Computed values

SrIr$_2$O$_6$ in P$\bar{3}$1m by a search for hops corrected in HSE06 (with a learned potential, which alone relaxed some or all structures) => activation energy for oxygen migration by the vacancy mechanism along the most favourable path, calculated with HSE06 1.32 eV
LiNbO3-type zinc metastannate by HSE06 (on a learned potential's structures, which DFT didn't relax again where its forces were small, with any size correction from that potential's own relaxations, and in HSE06's lattice) => activation energy for oxygen migration by the vacancy mechanism along the most favourable path, calculated with HSE06 0.90 eV
Ca3Al2O6 in I4/mmm by HSE06 (on a learned potential's structures, which DFT didn't relax again where its forces were small, with any size correction from that potential's own relaxations, and in HSE06's lattice) (remark: here with no correction for the supercell's size) => activation energy for oxygen migration by the vacancy mechanism along the most favourable path, calculated with HSE06 0.35 eV
Ti$_2$VO$_6$ in P4$_2$/mnm by HSE06 (on a learned potential's structures, which DFT didn't relax again where its forces were small, with any size correction from that potential's own relaxations, and in HSE06's lattice) (remark: here with no correction for the supercell's size) => activation energy for oxygen migration by the vacancy mechanism along the most favourable path, calculated with HSE06 1.20 eV
Al$_2$MoO$_6$ in P4$_2$/mnm by a search for hops corrected in HSE06 (with a learned potential, which alone relaxed some or all structures) => activation energy for oxygen migration by the vacancy mechanism along the most favourable path, calculated with HSE06 1.11 eV
LiNiSbO₄ in Imma by HSE06 (on a learned potential's structures, which DFT didn't relax again where its forces were small, with any size correction from that potential's own relaxations, and in HSE06's lattice) (remark: here with no correction for the supercell's size) => activation energy for oxygen migration by the vacancy mechanism along the most favourable path, calculated with HSE06 1.30 eV
In$_4$Sn$_3$O$_{12}$ in P$\bar{1}$ by a search for hops corrected in HSE06 (with a learned potential, which alone relaxed some or all structures) (remark: here with no correction for the supercell's size) => activation energy for oxygen migration by the vacancy mechanism along the most favourable path, calculated with HSE06 0.74 eV
Ba$_2$Hf$_7$O$_{16}$ in R$\bar{3}$ by HSE06 (on a learned potential's structures, which DFT didn't relax again where its forces were small, with any size correction from that potential's own relaxations, and in HSE06's lattice) => activation energy for oxygen migration by the vacancy mechanism along the most favourable path, calculated with HSE06 1.99 eV
monoclinic iron orthoniobate in P2/c, ion: O, by: vacancy, directions: 1 by HSE06 (on a learned potential's structures, which DFT didn't relax again where its forces were small, with any size correction from that potential's own relaxations, and in HSE06's lattice) => activation energy for oxygen migration by the vacancy mechanism along the most favourable path, calculated with HSE06 1.00 eV
ferroelectric lead bismuth niobate by HSE06 (on a learned potential's structures, which DFT didn't relax again where its forces were small, with any size correction from that potential's own relaxations, and in HSE06's lattice) (remark: here with no correction for the supercell's size) => activation energy for oxygen migration by the vacancy mechanism along the most favourable path, calculated with HSE06 0.57 eV
Gd$_6$WO$_{12}$ in R$\bar{3}$ by a search for hops corrected in HSE06 (with a learned potential, which alone relaxed some or all structures) (remark: here with no correction for the supercell's size) => activation energy for oxygen migration by the vacancy mechanism along the most favourable path, calculated with HSE06 0.98 eV
ilmenite-type manganese metastannate, ion: O, by: vacancy, directions: 1 by a search for hops corrected in HSE06 (with a learned potential, which alone relaxed some or all structures) (remark: here with no correction for the supercell's size) => activation energy for oxygen migration by the vacancy mechanism along the most favourable path, calculated with HSE06 1.08 eV
zirconium germanate in I4$_1$/a by HSE06 (on a learned potential's structures, which DFT didn't relax again where its forces were small, with any size correction from that potential's own relaxations, and in HSE06's lattice) => activation energy for oxygen migration by the vacancy mechanism along the most favourable path, calculated with HSE06 1.32 eV
α-PbO2-type stannic oxide by HSE06 (on a learned potential's structures, which DFT didn't relax again where its forces were small, with any size correction from that potential's own relaxations, and in HSE06's lattice) (remark: here with no correction for the supercell's size) => activation energy for oxygen migration by the vacancy mechanism along the most favourable path, calculated with HSE06 1.47 eV
Ba3NiTa2O9 in P-3m1, ion: O, by: vacancy, directions: 1 by a search for hops corrected in HSE06 (with a learned potential, which alone relaxed some or all structures) => activation energy for oxygen migration by the vacancy mechanism along the most favourable path, calculated with HSE06 0.73 eV
tristrontium aluminate in I4/mmm by HSE06 (on a learned potential's structures, which DFT didn't relax again where its forces were small, with any size correction from that potential's own relaxations, and in HSE06's lattice) (remark: here with no correction for the supercell's size) => activation energy for oxygen migration by the vacancy mechanism along the most favourable path, calculated with HSE06 0.06 eV